ordered WSe0.25Te1.75 (Cm), -1.6% strain applied along the [001] axis by r²SCAN+rVV10 -> energy relative to the unstrained cell 2.861 meV/atom, uniaxial stress, positive in tension -2.306 GPa
ordered BaSe0.75Te0.25 (I4/mmm), +0.5% strain applied along the [110] axis by WC -> energy relative to the unstrained cell 0.094 meV/atom, uniaxial stress, positive in tension 0.219 GPa
cadmium zinc tin selenide (CdZnSnSe4) (I-4), +1% (001) biaxial strain by mBEEF -> energy relative to the unstrained cell 0.722 meV/atom, mean in-plane stress, positive in tension 0.543 GPa
intermetallic Ba2MgIn3 (Cm), +1.5% (001) biaxial strain by SevenNet-l3i5 (machine-learned potential) -> energy relative to the unstrained cell 2.252 meV/atom, mean in-plane stress, positive in tension 0.711 GPa